First-principles data

[r²SCAN] diamond-cubic Ge, P–O complex (P_Ge–Oᵢ), at the measured lattice, charge +1, Cs symmetry, local vibrational mode: the highest of 4, shared by the defect's O and P: share of the mode's kinetic energy (on the defect's O) = 0.76, share of the mode's kinetic energy (on the defect's P) = 0.23, angle of the motion from a ⟨111⟩ direction (for the defect's O) = 7 degrees
[binary-encounter-Bethe (BEB) theory on Hartree-Fock orbitals with an ωB97M-V threshold] gaseous GeEt4, name: tetraethylgermane (remark: this method missed its lab check): peak total electron-impact ionization cross section = 26.3 Å²